First-principles data

The Co solute atom at the (111) surface of metallic rhodium [Fm-3m] (unreconstructed, with the B step (close-packed, with a triangular microfacet), on the vicinal (332) surface with terraces 12.3 Å wide, one Co per 8.0 Å of step, with Co in place of a top-layer Rh atom in the terrace's middle) was studied in LDA on rescaled PBEsol geometries, where its magnetic moment of Co equals 1.5 μB.
A Co atom occupying a Si lattice site (Co<sub>Si</sub>) in trimolybdenum silicide [Pm-3n] was studied in PBEsol on r²SCAN geometries, where its magnetic moment of Co equals 0 μB.
Within r2SCAN, the Co_Cu–P_Cu defect pair in copper [Fm-3m] (108-site supercell, 2.44 Å apart, on lattice sites 2.53 Å apart, sharing 4 host neighbours) (remark: a lower filling of the d orbitals may be missing) is found to have a magnetic moment of Co of 1.68 μB and a magnetic moment of P of 0.00 μB.